Computed values

orthorhombic SrInGaS4 (space group I222) / vdW-DF3-opt1 (remark: doubtful: it includes the strain energy of another functional's geometry) / enthalpy of mixing ΔH_mix from the I422 end members SrIn2S4 and SrGa2S4 4.327 meV atom⁻¹